Computed values

At the rVV10 level, SnPbBr₄ (P2/m) (+1.8% shear strain between [010] and [001]) shows a harmonic average of the effective mass of holes over crystal directions of 0.869 m0.

According to GFN1-xTB (tight binding), GaAl4P4As (R3m) has an average volume per atom of 21.6 A^3/atom.